## W2VSnS8 [Imm2], -2.25% biaxial strain in the (010) plane
r2SCAN+D3(BJ) results
lattice constant a: 3.193 Å
length of lattice vector b: 24.75 Å
lattice parameter c: 5.569 Å
density: 5.990 g/cc
mean nearest-neighbour distance: 2.402 Å
minimum distance from S to its nearest neighbors: 2.360 Å